Calculated properties

a Ge vacancy near the SiO₂/Si₀.₇₅Ge₀.₂₅(110) interface (Si₀.₇₅Ge₀.₂₅ strained to Si) (2.9 Å from interface 1 on the Si₀.₇₅Ge₀.₂₅ side, at a site with 1 Ge and 3 Si nearest neighbours) was studied in DFT-HSE06 (remark: one site in one model; one charge is only metastable; a nearby site is lower; a lower state of another sort isn't counted; not converged with the cell's size; this method missed its lab check), where its transition level above valence band of Si0.75Ge0.25 (+1/0) equals -0.24 eV, its transition level below conduction band of Si0.75Ge0.25 (+1/0) equals 1.14 eV, its transition level above valence band of amorphous SiO2 (+1/0) equals 3.57 eV and its transition level below conduction band of amorphous SiO2 (+1/0) equals 3.90 eV.